With r²SCAN, we obtain for magnesium indium tin antimonide (MgInSnSb) (space group P4mm) a N(E) within ~0.2 eV of EF of 0.343 states/eV per atom and a Fermi-surface average of vF of 9.573 10⁵ m/s. With HSE06+D3, we obtain for Bi5 S4 Sb1 Te5 (space group P3m1) (biaxially strained by +1% in the (0001) plane) a volume per atom of 30.8 Å^3/atom. With v2-sregTM, we obtain for Ni3Cu5 intermetallic (space group P4mm) a N(E) within ~0.2 eV of EF of 0.874 states/eV per atom. With GGA-PBEsol, we obtain for Cd3 Mg2 S3 Te2 (space group R3m) a volume per atom of 27.6 Å^3/atom. Calculations on CrPt9Ag2 intermetallic (space group P4/mmm) ((110)-layered antiferromagnetic order) with r²SCAN yield a N(E) within ~0.4 eV of EF of 0.911 states/eV per atom and a max. atomic spin moment ms of 3.191 μ_B. With LDA, we obtain for Zr2Co2Ag intermetallic (space group P4/mbm) a N(E) within ~0.2 eV of EF of 0.910 states/eV per atom. With vdW-DF-cx, we obtain for antimony pentachloride (space group P6_3/mmc) (remark: doubtful) a directionally averaged hole effective mass (harmonic mean) of 4.784 m_0. With PET-MAD-S 1.6 (machine-learned potential), we obtain for lithium aluminum disulfide (space group R3m) a B0 of 65 GPa.